Simulation summary

Crystal; System; Method; Remark; Result
unmodified HfO2(001) in the monoclinic phase; ordered monolayer of the thiol C7H8S (R-SH → RS* + H*, R = benzyl, H* on a surface anion), coverage 3.79 molecules nm⁻², 2 per surface cell; optB88-vdW on rev-vdW-DF2 geometries; "not checked against measurements; the surface may rebuild to a lower form"; ΔE_rxn per molecule (vs uncoated surface + gas, negative if favourable) -2.01 eV
NH2* + O* → NH* + OH* on Al-terminated NiAl(100); -; RPBE//rev-vdW-DF2; not checked against measurements; ΔrE for separately adsorbed species 0.81 eV